When monoclinic AgGe<sub>2</sub>AsSe<sub>6</sub> (C2/c) is calculated with r2SCAN+rVV10, the rms displacement along one axis at 0 K (Ag) is 0.059 Å, the rms displacement along one axis at 0 K (Ge) is 0.044 Å, the rms displacement along one axis at 0 K (As) is 0.049 Å and the rms displacement along one axis at 0 K (Se) is 0.049 Å.